r2SCAN molecular dynamics gives one impact of a neutral 15 eV He atom on clean W(100) surface (incidence ⊥ surface, top-layer W 1.63 Å off the incident axis, another W 1.06 Å off it at depth 1.5 Å, slab T = 0 K, depth from the top host atom (+ below, − above)) (remark: one trajectory, not a mean) an instantaneous depth of the bombarding particle 116.9 fs into the trajectory of -3.27 Å.

r2SCAN molecular dynamics predicts that one impact of a neutral 14.3 eV Xe atom on clean Pt(111) surface (45° off-normal incidence, aimed along a line 0.70 Å from one top-layer Pt atom and 1.57 Å from another, substrate temperature 0 K, depths relative to the highest substrate atom, negative above it) (remark: one trajectory, not a mean) has an instantaneous depth of the bombarding particle 90.5 fs into the trajectory of -1.59 Å, an instantaneous depth of the bombarding particle 94.6 fs into the trajectory of -1.56 Å, an instantaneous depth of the bombarding particle 141.6 fs into the trajectory of -2.20 Å, an instantaneous depth of the bombarding particle 187.1 fs into the trajectory of -3.08 Å, an instantaneous depth of the bombarding particle 209.8 fs into the trajectory of -3.52 Å and an instantaneous depth of the bombarding particle 255.5 fs into the trajectory of -4.40 Å.

r2SCAN molecular dynamics predicts that one impact of a neutral 50 eV Ar atom on structurally reorganized variant of NH<sub>2</sub>- and NH-bearing amorphous Si<sub>3</sub>N<sub>4</sub> (projectile launched perpendicular to the surface, aimed to miss nitrogen 4.2 Å deep by 1.12 Å and silicon 5.2 Å deep by 0.41 Å, 0 K substrate, depths taken from the highest host atom, negative above it) (remark: one trajectory, not a mean; a learned potential made the glass) has an instantaneous depth of the bombarding particle 26.2 fs into the trajectory of 2.84 Å, an instantaneous depth of the bombarding particle 31 fs into the trajectory of 3.48 Å, an instantaneous depth of the bombarding particle 36.7 fs into the trajectory of 4.05 Å, an instantaneous depth of the bombarding particle 59.3 fs into the trajectory of 4.55 Å, an instantaneous depth of the bombarding particle 186.7 fs into the trajectory of 3.45 Å and an instantaneous depth of the bombarding particle 312.6 fs into the trajectory of 1.26 Å.

r2SCAN molecular dynamics gives one impact of a neutral 50 eV Ar atom on pristine Si(100) in the p(2×2) asymmetric-dimer structure (incident at 55° from the normal, on a line that passes 0.80 Å from Si at the top and 1.31 Å from Si 1.4 Å below the top, slab at 0 K, depths below the host's highest atom, negative above it) (remark: one trajectory, not a mean) an instantaneous depth of the bombarding particle 23.5 fs into the trajectory of -0.96 Å, an instantaneous depth of the bombarding particle 30.1 fs into the trajectory of -0.89 Å, an instantaneous depth of the bombarding particle 49 fs into the trajectory of -0.96 Å, an instantaneous depth of the bombarding particle 68.2 fs into the trajectory of -1.43 Å, an instantaneous depth of the bombarding particle 93.7 fs into the trajectory of -2.39 Å and an instantaneous depth of the bombarding particle 112.8 fs into the trajectory of -3.30 Å.

r2SCAN molecular dynamics predicts that one impact of a neutral 50 eV Ar atom on pristine (-111) facet of m-HfO<sub>2</sub> (projectile launched perpendicular to the surface, aimed to miss oxygen 1.2 Å deep by 0.80 Å and hafnium 1.2 Å deep by 1.59 Å, 0 K substrate, depths taken from the highest host atom, negative above it) (remark: one trajectory, not a mean) has an instantaneous depth of the bombarding particle 0.8 fs into the trajectory of -2.92 Å, an instantaneous depth of the bombarding particle 5 fs into the trajectory of -2.27 Å, an instantaneous depth of the bombarding particle 9.2 fs into the trajectory of -1.62 Å, an instantaneous depth of the bombarding particle 13.4 fs into the trajectory of -0.97 Å, an instantaneous depth of the bombarding particle 17.7 fs into the trajectory of -0.33 Å and an instantaneous depth of the bombarding particle 22.7 fs into the trajectory of 0.31 Å.

r2SCAN molecular dynamics predicts that one impact of a neutral 25 eV Ar atom on clean Cu(111) surface (incidence: normal, impact parameters: 1.39 Å and 1.43 Å (two first-layer Cu atoms), slab temperature: 0 K, depth origin: topmost host atom, positive downward) (remark: one trajectory, not a mean) has an instantaneous depth of the bombarding particle 36.6 fs into the trajectory of -0.42 Å, an instantaneous depth of the bombarding particle 78.4 fs into the trajectory of -0.32 Å, an instantaneous depth of the bombarding particle 111.6 fs into the trajectory of -0.93 Å, an instantaneous depth of the bombarding particle 140.1 fs into the trajectory of -1.60 Å, an instantaneous depth of the bombarding particle 168.5 fs into the trajectory of -2.31 Å and an instantaneous depth of the bombarding particle 192.2 fs into the trajectory of -2.91 Å.

r2SCAN molecular dynamics predicts that one impact of a neutral 25 eV Ar atom on MoS<sub>2</sub> (monolayer) (incident along the normal, aimed at a point 0.1 Å from the highest Mo atom, on a line that passes 1.77 Å from S at the top and 1.80 Å from S at the top, slab at 0 K, depths below the host's highest atom, negative above it) (remark: one trajectory, not a mean) has an instantaneous depth of the bombarding particle 48.4 fs into the trajectory of -0.27 Å, an instantaneous depth of the bombarding particle 66.3 fs into the trajectory of -0.92 Å, an instantaneous depth of the bombarding particle 81.7 fs into the trajectory of -1.57 Å, an instantaneous depth of the bombarding particle 96.1 fs into the trajectory of -2.22 Å, an instantaneous depth of the bombarding particle 110 fs into the trajectory of -2.87 Å and an instantaneous depth of the bombarding particle 123.7 fs into the trajectory of -3.52 Å.

r2SCAN molecular dynamics gives one impact of a neutral 35 eV Ar atom on bare Ru(0001) (incident along the normal, aimed at a point 0.1 Å from the middle of the widest gap between the top atoms, on a line that passes 1.46 Å from Ru at the top and 1.58 Å from Ru at the top, slab at 0 K, depths below the host's highest atom, negative above it) (remark: one trajectory, not a mean) an instantaneous depth of the bombarding particle 1 fs into the trajectory of -3.87 Å, an instantaneous depth of the bombarding particle 6 fs into the trajectory of -3.22 Å, an instantaneous depth of the bombarding particle 11 fs into the trajectory of -2.57 Å, an instantaneous depth of the bombarding particle 16.1 fs into the trajectory of -1.92 Å, an instantaneous depth of the bombarding particle 21.3 fs into the trajectory of -1.28 Å and an instantaneous depth of the bombarding particle 27.5 fs into the trajectory of -0.65 Å.